When a neutral tungsten vacancy (VW) in CoNiW2P4 in P-3m1, no. 164 (relative to the pure elements, supercell of 32 atoms) is calculated with DFT (PBEsol), the formation energy is 2.72 eV.
When BaAgZn2 in R3m is calculated with DFT (PBEsol), the density of states within about 0.4 eV of the Fermi level is 0.594 states/eV per atom.